Calculated properties

formula; symmetry; system; method; basal-plane ρλ [10⁻¹⁶ Ω m²]; c-axis resistivity scaling figure of merit (ρ0λ) [10⁻¹⁶ Ω m²]
Ru2Cu; I4/mmm; on the lattice of Ru2Pt; DFT (r2SCAN); 5.036; 10.15
SbSc2Te; R3m, No. 160; -; DFT (r2SCAN); 16.23; 45.10